Computed values

DFT (r2SCAN) gives Mg_Sn in rutile tin dioxide [P42/mnm, No. 136] (charge state -1, 1 unpaired electron) (remark: sensitive to a small gap between the defect's levels) an on-site force constant of Mg along the softest direction of 6.7 eV/Å², a Mg self-force constant in the principal direction of intermediate stiffness of 8.4 eV/Å² and a largest eigenvalue of the on-site force-constant matrix of Mg of 11.3 eV/Å².